First-principles data

1. zinc-blende indium phosphide, tin dopant on an indium site complexed with a beryllium dopant on an indium site (Sn_{In}–Be_{In}), charge state 0, Cs symmetry: PBEsol at r2SCAN's lattice ⟨d(Be–P)⟩ (defect Be, 4 neighbors, 64-site cell, 1 k-point) 2.266 Å